Simulation summary

[DFT-PBEsol] migration of aluminum in the plane of the coincidence interface between Rh(111) and the Ti-terminated (111) face of TiN, commensurate 16:13 interface supercell, rotated 13.9°, TiN strained -0.4%/-0.4% (remark: the same calculation in r2SCAN missed its lab check; an idealized interface; metastable, as the host can rebuild around the defect): energy of the Al–vacancy complex on Rh sites above the most stable Al configuration there = 1.49 eV